First-principles data

Q: What does r2SCAN+rVV10 give for the reaction Ga-O + HF → Ga-F + H-O of one molecule with one Ga-O bond in glassy InGaZnO$_{4}$ (at one 1.9 Å bond picked as typical, with the attacked Ga bonded to 5 O, and the leaving O to 1 Ga and 3 In at angles of 95°, 97° and 134° to the bond, in the product) (remark: a learned potential made the glass; other bonds change too; the molecule falls apart with no barrier; the attacked bond doesn't fully break)?
A: The Bader atomic charge Q of the attacked gallium centre is 1.98 e, the QTAIM charge of the leaving O atom is -1.34 e, the q$_{Bader}$(F of the molecule) is -0.82 e and the Bader charge on the transferred H atom is 0.64 e.